Computed values

GGA-PBEsol gives TlUF6 (R-3) a calculated density of 6.689 g/cm3, a mean nearest-neighbour distance of 2.181 Å, an a of 7.746 Å, a c-axis length of 7.976 Å and a mean Tl-site bond distance (CN = 12) of 3.064 Å.
r²SCAN predicts that orthorhombic Zr4TiNbN6 (Amm2) has a calculated density of 7.149 g/cm3, a mean nearest-neighbour distance of 2.228 Å, an a of 5.445 Å, a lattice parameter b of 3.111 Å, a c-axis length of 16.17 Å and a mean Nb-site bond distance (CN = 6) of 2.220 Å.
r²SCAN predicts that tetragonal Au2CdSiSe4 (I-42m) has a calculated density of 6.968 g/cm3, a mean nearest-neighbour distance of 2.430 Å, an a of 5.888 Å, a c-axis length of 11.69 Å and a mean Au-site bond distance (CN = 4) of 2.602 Å.
r²SCAN predicts that tetragonal Ca2Ni4AgAs3 (P-4m2) has a calculated density of 6.556 g/cm3, a mean nearest-neighbour distance of 2.504 Å, an a of 4.116 Å, a c-axis length of 9.683 Å and a mean first-shell distance at the As site of 2.397 Å.
r2SCAN+D3(BJ) predicts that trigonal Sn3SSe3Te2 (P3m1) has a calculated density of 5.864 g/cm3, a mean nearest-neighbour distance of 2.751 Å, an a of 3.887 Å, a c-axis length of 19.05 Å and a mean Sn-site bond distance (CN = 6) of 2.773 Å.
HSE06+D3 predicts that monoclinic Ga4Se3S (Pm) has a calculated density of 4.659 g/cm3 and a mean nearest-neighbour distance of 2.411 Å.
r²SCAN gives orthorhombic Be3MoN3 (Cmcm) a calculated density of 3.875 g/cm3, a mean nearest-neighbour distance of 1.730 Å, an a of 7.864 Å, a lattice parameter b of 11.68 Å, a c-axis length of 3.079 Å and a mean Be-site bond distance (CN = 5) of 1.881 Å.
r²SCAN predicts that Ga4NPAs2 (P-4m2) has a calculated density of 5.218 g/cm3, a mean nearest-neighbour distance of 2.270 Å, an a of 3.782 Å, a c-axis length of 10.54 Å and a mean first-shell distance at the Ga site of 2.284 Å.
r2SCAN+D3(BJ) predicts that trigonal Hf3ZrS4Se4 (P-3m1) has a calculated density of 6.245 g/cm3, a mean nearest-neighbour distance of 2.605 Å, an a of 3.691 Å, a c-axis length of 24.13 Å and a mean Zr-site bond distance (CN = 6) of 2.670 Å.
r²SCAN gives orthorhombic CdMg2SSe2 (Imm2) a calculated density of 3.760 g/cm3, a mean nearest-neighbour distance of 2.504 Å, an a of 4.191 Å, a lattice parameter b of 12.52 Å, a c-axis length of 5.907 Å and a mean Mg-site bond distance (CN = 4) of 2.536 Å.
HSE predicts that Ba2GaFe3O8 (P3) (remark: not the ground state) has a calculated density of 4.611 g/cm3, a mean nearest-neighbour distance of 1.991 Å, an a of 5.406 Å, a c-axis length of 9.105 Å and a mean Fe-site bond distance (CN = 4) of 1.864 Å.
r²SCAN predicts that CsAgBr2F (I4/mmm) has a calculated density of 4.913 g/cm3, a mean nearest-neighbour distance of 2.627 Å, an a of 7.619 Å, a c-axis length of 9.772 Å and a mean first-shell distance at the F site of 2.055 Å.
r²SCAN predicts that Rh6PdPt (Cmmm) has a calculated density of 13.58 g/cm3, a mean nearest-neighbour distance of 2.704 Å, an a of 5.415 Å, a lattice parameter b of 7.669 Å, a c-axis length of 5.413 Å and a mean Pd-site bond distance (CN = 12) of 2.709 Å.
r²SCAN gives VNbO4 (Cmmm) a calculated density of 5.214 g/cm3, a mean nearest-neighbour distance of 1.987 Å, an a of 6.569 Å, a lattice parameter b of 6.677 Å, a c-axis length of 3.018 Å and a shortest interatomic distance involving V of 1.995 Å.
HSE predicts that tetragonal KSrP (P4/nmm) has a calculated density of 2.424 g/cm3, a mean nearest-neighbour distance of 3.077 Å, an a of 5.348 Å, a c-axis length of 7.554 Å and a mean P-site bond distance (CN = 5) of 3.060 Å.
r²SCAN gives W3ReMn8 (P3m1) a calculated density of 13.54 g/cm3, a mean nearest-neighbour distance of 2.427 Å, an a of 4.661 Å, a c-axis length of 7.671 Å and a mean Re-site bond distance (CN = 16) of 2.762 Å.